Calculated properties

We ran RS-DDH on KAuO₂ (space group C2/m) and found that its E_onset (α = 10 μm⁻¹) is 5.244 eV, its optical reflectivity at a wavelength of 589 nm is 10.51 %, its 589 nm refractive index is 1.960, its imaginary part of the refractive index at 589 nm is 0.000, its 193 nm refractive index is 2.929 and its imaginary part of the refractive index at 193 nm is 1.391.

When KNaRb2Se2 (space group P4mm) is calculated with r2SCAN, the E_onset (α = 10 μm⁻¹) is 3.128 eV, the optical reflectivity at a wavelength of 589 nm is 14.36 %, the 589 nm refractive index is 2.219, the imaginary part of the refractive index at 589 nm is 0.034, the 193 nm refractive index is 1.427 and the imaginary part of the refractive index at 193 nm is 1.163.

We ran HSE06 on SrMg₂Sb₂ (space group I4/mmm) and found that its E_onset (α = 10 μm⁻¹) is 2.112 eV, its optical reflectivity at a wavelength of 589 nm is 39.71 %, its 589 nm refractive index is 4.358, its imaginary part of the refractive index at 589 nm is 0.452, its 193 nm refractive index is 0.974 and its imaginary part of the refractive index at 193 nm is 2.086.

We ran r2SCAN on MgSn₂S₂Se (space group I4/mmm) (on the lattice of MgPb2S2Se) and found that its E_onset (α = 10 μm⁻¹) is 1.818 eV, its optical reflectivity at a wavelength of 589 nm is 43.98 %, its 589 nm refractive index is 4.565, its imaginary part of the refractive index at 589 nm is 1.276, its 193 nm refractive index is 1.487 and its imaginary part of the refractive index at 193 nm is 1.742.

We ran HSE06 on CuAlO₂ (space group R3̄m) and found that its E_onset (α = 10 μm⁻¹) is 4.367 eV, its optical reflectivity at a wavelength of 589 nm is 11.28 %, its 589 nm refractive index is 2.011, its imaginary part of the refractive index at 589 nm is 0.000, its 193 nm refractive index is 1.927 and its imaginary part of the refractive index at 193 nm is 0.655.

When KNaLi₂Se₂ (space group P4mm) is calculated with r2SCAN, the E_onset (α = 10 μm⁻¹) is 4.003 eV, the optical reflectivity at a wavelength of 589 nm is 13.27 %, the 589 nm refractive index is 2.146, the imaginary part of the refractive index at 589 nm is 0.000, the 193 nm refractive index is 2.314 and the imaginary part of the refractive index at 193 nm is 1.238.

We ran PBEsol on Li₂SrPbAs₂ (space group P3̄m1) (on the lattice of Li2SrPbSb2) and found that its E_onset (α = 10 μm⁻¹) is 0.937 eV, its optical reflectivity at a wavelength of 589 nm is 62.96 %, its 589 nm refractive index is 3.959, its imaginary part of the refractive index at 589 nm is 4.262, its 193 nm refractive index is 0.993 and its imaginary part of the refractive index at 193 nm is 1.914.

We ran HSE06 on RbLi2CuSe2 (space group I4mm) and found that its E_onset (α = 10 μm⁻¹) is 4.173 eV, its optical reflectivity at a wavelength of 589 nm is 12.54 %, its 589 nm refractive index is 2.096, its imaginary part of the refractive index at 589 nm is 0.000, its 193 nm refractive index is 1.915 and its imaginary part of the refractive index at 193 nm is 1.987.

We ran DD-RSH-CAM on LiO (space group P4₂/mnm) and found that its E_onset (α = 10 μm⁻¹) is 9.532 eV, its optical reflectivity at a wavelength of 589 nm is 3.230 %, its 589 nm refractive index is 1.438, its imaginary part of the refractive index at 589 nm is 0.000, its 193 nm refractive index is 1.502 and its imaginary part of the refractive index at 193 nm is 0.000.

When RbAuO₂ (space group C2/m) is calculated with HSE06, the E_onset (α = 10 μm⁻¹) is 4.451 eV, the optical reflectivity at a wavelength of 589 nm is 10.87 %, the 589 nm refractive index is 1.983, the imaginary part of the refractive index at 589 nm is 0.000, the 193 nm refractive index is 1.912 and the imaginary part of the refractive index at 193 nm is 0.824.

When Ba₂AuAlO₄ (space group P4/mmm) is calculated with SCAN, the E_onset (α = 10 μm⁻¹) is 3.235 eV, the optical reflectivity at a wavelength of 589 nm is 16.64 %, the 589 nm refractive index is 2.378, the imaginary part of the refractive index at 589 nm is 0.000, the 193 nm refractive index is 2.114 and the imaginary part of the refractive index at 193 nm is 0.655.

We ran r²SCAN+D3(BJ) on KNaCs₂Se₂ (space group P4mm) and found that its E_onset (α = 10 μm⁻¹) is 3.036 eV, its optical reflectivity at a wavelength of 589 nm is 14.95 %, its 589 nm refractive index is 2.261, its imaginary part of the refractive index at 589 nm is 0.007, its 193 nm refractive index is 1.219 and its imaginary part of the refractive index at 193 nm is 1.152.

When K2HgTe2 (space group I4/mmm) is calculated with GW (G₀W₀@PBEsol), the E_onset (α = 10 μm⁻¹) is 4.187 eV, the optical reflectivity at a wavelength of 589 nm is 11.87 %, the 589 nm refractive index is 2.051, the imaginary part of the refractive index at 589 nm is 0.000, the 193 nm refractive index is 1.433 and the imaginary part of the refractive index at 193 nm is 1.104.

We ran HSE06 on RbCs₂OCl (space group P4/mbm) and found that its E_onset (α = 10 μm⁻¹) is 5.049 eV, its optical reflectivity at a wavelength of 589 nm is 6.570 %, its 589 nm refractive index is 1.688, its imaginary part of the refractive index at 589 nm is 0.034, its 193 nm refractive index is 1.792 and its imaginary part of the refractive index at 193 nm is 0.322.

We ran HSE06 on YAuO₂ (space group R3̄m) and found that its E_onset (α = 10 μm⁻¹) is 3.744 eV, its optical reflectivity at a wavelength of 589 nm is 14.05 %, its 589 nm refractive index is 2.199, its imaginary part of the refractive index at 589 nm is 0.000 and its imaginary part of the refractive index at 193 nm is 0.604.

When Ba2MgSe3 (space group Immm) is calculated with r2SCAN, the E_onset (α = 10 μm⁻¹) is 3.071 eV, the optical reflectivity at a wavelength of 589 nm is 19.20 %, the 589 nm refractive index is 2.560, the imaginary part of the refractive index at 589 nm is 0.000, the 193 nm refractive index is 2.123 and the imaginary part of the refractive index at 193 nm is 1.907.

We ran MN15 on CaMg₂NSb (space group P4/mmm) and found that its E_onset (α = 10 μm⁻¹) is 2.576 eV, its optical reflectivity at a wavelength of 589 nm is 26.87 %, its 589 nm refractive index is 3.152, its imaginary part of the refractive index at 589 nm is 0.001, its 193 nm refractive index is 2.332 and its imaginary part of the refractive index at 193 nm is 2.536.

We ran r2SCAN on NaO (space group P4₂/mnm) and found that its E_onset (α = 10 μm⁻¹) is 6.343 eV, its optical reflectivity at a wavelength of 589 nm is 4.659 %, its 589 nm refractive index is 1.550, its imaginary part of the refractive index at 589 nm is 0.000, its 193 nm refractive index is 2.079 and its imaginary part of the refractive index at 193 nm is 0.230.

We ran LAK on Sb₃O₄Br (space group P4/mmm) and found that its E_onset (α = 10 μm⁻¹) is 2.919 eV, its optical reflectivity at a wavelength of 589 nm is 21.83 %, its 589 nm refractive index is 2.754, its imaginary part of the refractive index at 589 nm is 0.006, its 193 nm refractive index is 2.156 and its imaginary part of the refractive index at 193 nm is 1.931.

We ran HSE06 on KSrSb (space group P4/nmm) (on the lattice of KCaSb) and found that its E_onset (α = 10 μm⁻¹) is 2.628 eV, its optical reflectivity at a wavelength of 589 nm is 23.58 %, its 589 nm refractive index is 2.887, its imaginary part of the refractive index at 589 nm is 0.061, its 193 nm refractive index is 1.126 and its imaginary part of the refractive index at 193 nm is 1.395.

We ran HSE06 on RbCsO (space group F-43m) and found that its E_onset (α = 10 μm⁻¹) is 3.867 eV, its optical reflectivity at a wavelength of 589 nm is 9.339 %, its 589 nm refractive index is 1.880, its imaginary part of the refractive index at 589 nm is 0.000, its 193 nm refractive index is 1.699 and its imaginary part of the refractive index at 193 nm is 0.519.

When Li₂SrPbP₂ (space group P3̄m1) is calculated with HSE06, the E_onset (α = 10 μm⁻¹) is 1.839 eV, the optical reflectivity at a wavelength of 589 nm is 46.94 %, the 589 nm refractive index is 5.053, the imaginary part of the refractive index at 589 nm is 1.205, the 193 nm refractive index is 1.306 and the imaginary part of the refractive index at 193 nm is 1.729.

Measurements on BiVO4 (phase not stated) find a refractive index of 2.45 (single crystal, at 670 nm, mean refractive index). We ran PBEsol on BiVO4 (space group C2) and found that its E_onset (α = 10 μm⁻¹) is 3.312 eV, its optical reflectivity at a wavelength of 589 nm is 19.82 %, its 589 nm refractive index is 2.605, its imaginary part of the refractive index at 589 nm is 0.000, its 193 nm refractive index is 2.201 and its imaginary part of the refractive index at 193 nm is 1.992.

When Na₂TiTeO₆ (space group Fm3̄m) is calculated with mBJ, the E_onset (α = 10 μm⁻¹) is 3.935 eV, the optical reflectivity at a wavelength of 589 nm is 11.61 %, the 589 nm refractive index is 2.033, the imaginary part of the refractive index at 589 nm is 0.000, the 193 nm refractive index is 1.642 and the imaginary part of the refractive index at 193 nm is 0.950.

When LiSrSb (space group P6₃/mmc) is calculated with HSE06, the E_onset (α = 10 μm⁻¹) is 2.569 eV, the optical reflectivity at a wavelength of 589 nm is 31.96 %, the 589 nm refractive index is 3.581, the imaginary part of the refractive index at 589 nm is 0.259, the 193 nm refractive index is 1.217 and the imaginary part of the refractive index at 193 nm is 1.991.

When TlRbHgTe (space group F4̄3m) is calculated with r2SCAN, the E_onset (α = 10 μm⁻¹) is 1.751 eV, the optical reflectivity at a wavelength of 589 nm is 41.43 %, the 589 nm refractive index is 4.156, the imaginary part of the refractive index at 589 nm is 1.341, the 193 nm refractive index is 0.581 and the imaginary part of the refractive index at 193 nm is 1.373.

We ran PBEsol on Rb₂NaScCl₆ (space group Fm3̄m) and found that its E_onset (α = 10 μm⁻¹) is 4.267 eV, its optical reflectivity at a wavelength of 589 nm is 8.979 %, its 589 nm refractive index is 1.856, its imaginary part of the refractive index at 589 nm is 0.000, its 193 nm refractive index is 1.695 and its imaginary part of the refractive index at 193 nm is 0.482.

When K₂TiTeO₆ (space group Fm3̄m) is calculated with HSE06, the E_onset (α = 10 μm⁻¹) is 4.457 eV, the optical reflectivity at a wavelength of 589 nm is 12.36 %, the 589 nm refractive index is 2.084, the imaginary part of the refractive index at 589 nm is 0.000, the 193 nm refractive index is 1.497 and the imaginary part of the refractive index at 193 nm is 0.811.

When Cs₂HgTe₂ (space group I4/mmm) is calculated with rMGGAC, the E_onset (α = 10 μm⁻¹) is 3.381 eV, the optical reflectivity at a wavelength of 589 nm is 11.52 %, the 589 nm refractive index is 2.027, the imaginary part of the refractive index at 589 nm is 0.000, the 193 nm refractive index is 1.646 and the imaginary part of the refractive index at 193 nm is 1.146.

When LiSrBi (space group P6₃/mmc) is calculated with r2SCAN, the E_onset (α = 10 μm⁻¹) is 2.114 eV, the optical reflectivity at a wavelength of 589 nm is 37.93 %, the 589 nm refractive index is 4.154, the imaginary part of the refractive index at 589 nm is 0.457, the 193 nm refractive index is 0.893 and the imaginary part of the refractive index at 193 nm is 1.835.

When NaCuAl₂O₄ (space group R3̄m) (2 + 2 superlattice) is calculated with HSE06, the E_onset (α = 10 μm⁻¹) is 4.902 eV, the optical reflectivity at a wavelength of 589 nm is 8.112 %, the 589 nm refractive index is 1.796, the imaginary part of the refractive index at 589 nm is 0.000, the 193 nm refractive index is 1.873 and the imaginary part of the refractive index at 193 nm is 0.347.

We ran r2SCAN on Ba₂AuInO₄ (space group P4/mmm) and found that its E_onset (α = 10 μm⁻¹) is 3.674 eV, its optical reflectivity at a wavelength of 589 nm is 15.15 %, its 589 nm refractive index is 2.275, its imaginary part of the refractive index at 589 nm is 0.000, its 193 nm refractive index is 1.889 and its imaginary part of the refractive index at 193 nm is 0.971.